[DFT (r2SCAN)] ZrSi2 (Cmcm), interstitial O, under 1 bar of O2, if no compound forms (remark: not checked against measurements; beyond the dilute limit, so only a formal value): common logarithm of the equilibrium O-to-host atom ratio in solid solution at 100 °C = 14.6, common logarithm of the equilibrium O-to-host atom ratio in solid solution at 400 °C = 5.9, common logarithm of the equilibrium O-to-host atom ratio in solid solution at 800 °C = 2.0